Formula & Space group & System & Theory & Remark & Result \\
\hline
interstitial C at the Si-terminated CoSi2(111)/Ta-terminated WC-type TaN(0001) coincidence interface & - & areal solute density 1/0.86 nm⁻², commensurate 7:12 surface cells, θ = 10.9°, ε(TaN) = -2.2%, -2.2% & r²SCAN & not checked against measurements; an idealized interface, with no sites tried inside the TaN; it's nearly two separate defects in one place; the conductor would break within itself first & free-surface segregation energy from its most stable form, which pushes one Co off its site into an interstice, in bulk CoSi2 (negative if bound) (solute on the TaN fracture surface) -2.68 eV \\
diamond cubic Si & Fd-3m & interstitial Co, charge 0, spin 1/2, about D3d symmetry, nucleus: Si with 4 Si at 2.35 to 2.36 Å, 3.55 Å from the atom with the most spin, mean of 6 alike & DD-PBE0 on HSE06 geometries & not HSE06's ground state & Voronoi spin population of the atom 0.002 electrons \\
4H-SiC & P63mc & B on C's site next to a vacancy of Si, on the hexagonal site of C and the hexagonal site of Si, net spin 0 μB at charge +1 and 1 μB at charge 0 & HISS + one-dimensional multiphonon theory with HSE06 coupling & one charge is never the lowest (negative U); the same atoms are lower as another defect; the spin is unsure; it has rearranged away from the named sites; the carrier changes its orbital on the way; from an extrapolated curve; such values missed their lab check badly, and real capture can be far faster & direct MPE electron capture cross section at 300 K (initial charge +1) 4.6e-15 cm² \\
sapphire (Al2O3) & - & substitutional tantalum impurity at the aluminum site (Ta(Al)), charge +1, spin 1/2, about C1 symmetry, nucleus: O with 3 Al at 1.86 to 2.04 Å and 1 Ta at 2.09 Å, 2.09 Å from the atom with the most spin & HSE06 & - & Fermi contact hyperfine coupling a_iso of ¹⁷O -4.43 MHz; ¹⁷O anisotropic HFCC A_aniso (A∥ = A_iso + 2A_aniso) -4.92 MHz; eQV_zz/h at the ¹⁷O nucleus 2.78 MHz; η_EFG 0.50; Voronoi spin population of the atom 0.044 electrons; p-orbital spin population in the atom's PAW sphere 0.012 electrons \\